First-principles data

- AcMgTcO6 [P312]: r2SCAN shifted to the HSE06 gap theoretical absorption onset relative to the band gap 0.40 eV, direct absorption edge (α = 10 μm⁻¹) 3.04 eV, direct optical absorption coefficient α at λ = 589 nm 0.00 per μm, ideal solar cell efficiency η (thickness L = 0.5 μm, direct absorption) 7.5 %
- K2PbCu(NO2)6 [Fmmm]: r2SCAN shifted to the HSE06 gap theoretical absorption onset relative to the band gap 0.16 eV, direct absorption edge (α = 10 μm⁻¹) 3.42 eV, direct optical absorption coefficient α at λ = 589 nm 0.00 per μm, ideal solar cell efficiency η (thickness L = 0.5 μm, direct absorption) 12.3 %
- P<sub>2</sub>TeSe<sub>6</sub> [R3]: r2SCAN+rVV10 shifted to the HSE06 gap theoretical absorption onset relative to the band gap 0.17 eV, direct absorption edge (α = 10 μm⁻¹) 2.06 eV, direct optical absorption coefficient α at λ = 589 nm 20 per μm, ideal solar cell efficiency η (thickness L = 0.5 μm, direct absorption) 20.2 %
- SrGa2Te2Se2 [Cccm]: r2SCAN+rVV10 shifted to the HSE06 gap theoretical absorption onset relative to the band gap 0.90 eV, direct absorption edge (α = 10 μm⁻¹) 2.79 eV, direct optical absorption coefficient α at λ = 589 nm 0.017 per μm, ideal solar cell efficiency η (thickness L = 0.5 μm, direct absorption) 6.4 %
- ThNiRbS<sub>3</sub> [Cmcm]: r2SCAN+rVV10 shifted to the HSE06 gap theoretical absorption onset relative to the band gap 0.10 eV, direct absorption edge (α = 10 μm⁻¹) 3.64 eV, direct optical absorption coefficient α at λ = 589 nm 0.00 per μm, ideal solar cell efficiency η (thickness L = 0.5 μm, direct absorption) 12.4 %
- GaAg<sub>2</sub>SrF<sub>8</sub> [P2/m]: r2SCAN shifted to the HSE06 gap theoretical absorption onset relative to the band gap 0.07 eV, direct absorption edge (α = 10 μm⁻¹) 0.92 eV, direct optical absorption coefficient α at λ = 589 nm 1.1 per μm, ideal solar cell efficiency η (thickness L = 0.5 μm, direct absorption) 16.8 %
- ZrS<sub>2</sub>IBr [P-1]: r2SCAN+rVV10 shifted to the HSE06 gap theoretical absorption onset relative to the band gap 0.11 eV, direct absorption edge (α = 10 μm⁻¹) 3.18 eV, direct optical absorption coefficient α at λ = 589 nm 0.00 per μm, ideal solar cell efficiency η (thickness L = 0.5 μm, direct absorption) 15.3 %
- PuSc<sub>2</sub>K<sub>2</sub>S<sub>6</sub> [C2/m]: r2SCAN+rVV10 shifted to the HSE06 gap theoretical absorption onset relative to the band gap 0.22 eV, direct absorption edge (α = 10 μm⁻¹) 3.32 eV, direct optical absorption coefficient α at λ = 589 nm 0.00 per μm, ideal solar cell efficiency η (thickness L = 0.5 μm, direct absorption) 15.7 %